At the r2SCAN+rVV10 level, atomic Cl adsorbed on Si0.5Ge0.5(100), with OH on each dimer's Si and H on its Ge, on alternate sides of the row (surface coverage 0.82 /nm²) (remark: one random arrangement of the alloy; a bond of the surface opens) shows an E$_{def}$(surface) of 2.74 eV, an interaction energy of the deformed adsorbate and surface of -5.10 eV, a nonlocal correlation contribution to the adsorption energy (dispersion) of -0.16 eV, an adsorption-induced change in zero-point energy of 0.03 eV and a maximum adsorbate vibrational wavenumber (harmonic approximation) of 508 cm⁻¹.

According to r2SCAN+rVV10, H$_2$O adsorbed on a bare RuO$_2$(110) slab (intact molecule, surface coverage 0.85 nm^-2) (remark: the slab's magnetism is unchecked; the slab's magnetism is probably much exaggerated) has an E$_{def}$(surface) of 0.09 eV, a deformation energy of the adsorbate of 0.04 eV, an interaction energy of the deformed adsorbate and surface of -1.55 eV, a nonlocal correlation contribution to the adsorption energy (dispersion) of -0.16 eV, an adsorption-induced change in zero-point energy of 0.12 eV and a maximum adsorbate vibrational wavenumber (harmonic approximation) of 3794 cm⁻¹.

According to r2SCAN+rVV10, WOCl$_4$ on Ru(0001)-(1×1)-H with H in fcc hollow sites (intact molecule, surface coverage 0.99 nm^-2) has an E$_{def}$(surface) of 0.00 eV, a deformation energy of the adsorbate of 0.01 eV, an interaction energy of the deformed adsorbate and surface of -0.73 eV, a nonlocal correlation contribution to the adsorption energy (dispersion) of -0.52 eV, an adsorption-induced change in zero-point energy of 0.01 eV and a maximum adsorbate vibrational wavenumber (harmonic approximation) of 1062 cm⁻¹.

According to r2SCAN+rVV10, CF$_2$(ads) on bare α-phase Al$_2$O$_3$(0001) (intact molecule, surface coverage 0.73 nm^-2) (remark: at best metastable, as a reacted form is lower in r2SCAN+rVV10) has an E$_{def}$(surface) of 0.31 eV, a deformation energy of the adsorbate of 0.02 eV, an interaction energy of the deformed adsorbate and surface of -1.73 eV, a nonlocal correlation contribution to the adsorption energy (dispersion) of -0.17 eV, an adsorption-induced change in zero-point energy of 0.09 eV and a maximum adsorbate vibrational wavenumber (harmonic approximation) of 1298 cm⁻¹.

According to r2SCAN+rVV10, SiMe4 adsorbed on amorphous HfO2 with 6.7 OH per nm² (coverage 0.84 per nm², intact) (remark: one small patch, and a learned potential made the glass) has an E$_{def}$(surface) of 0.01 eV, a deformation energy of the adsorbate of 0.02 eV, an interaction energy of the deformed adsorbate and surface of -0.69 eV and a nonlocal correlation contribution to the adsorption energy (dispersion) of -0.43 eV.

At the r2SCAN+rVV10 level, SiMe3(NHSiMe3) adsorbed on β-Si3N4(0001) with 6.0 NH2 and 6.0 NH per nm² (coverage 0.67 per nm², intact) shows an E$_{def}$(surface) of 0.04 eV, a deformation energy of the adsorbate of 0.08 eV, an interaction energy of the deformed adsorbate and surface of -0.76 eV and a nonlocal correlation contribution to the adsorption energy (dispersion) of -0.45 eV.

At the r2SCAN+rVV10 level, SiMe3(NHSiMe3) adsorbed on Ir(111), with a quarter layer of O in fcc hollows (2×2) (intact molecule, surface coverage 0.98 nm^-2) shows an E$_{def}$(surface) of 0.05 eV, a deformation energy of the adsorbate of 0.18 eV, an interaction energy of the deformed adsorbate and surface of -1.47 eV and a nonlocal correlation contribution to the adsorption energy (dispersion) of -0.82 eV.

At the r2SCAN+rVV10 level, atomic Cl adsorbed on bare Si(111), with adatoms and rest atoms (2×2) (coverage 0.65 per nm²) (remark: the gap nearly closes, so it's sensitive to the cell and method) shows an E$_{def}$(surface) of 0.43 eV, an interaction energy of the deformed adsorbate and surface of -4.46 eV, a nonlocal correlation contribution to the adsorption energy (dispersion) of -0.10 eV, an adsorption-induced change in zero-point energy of 0.03 eV and a maximum adsorbate vibrational wavenumber (harmonic approximation) of 509 cm⁻¹.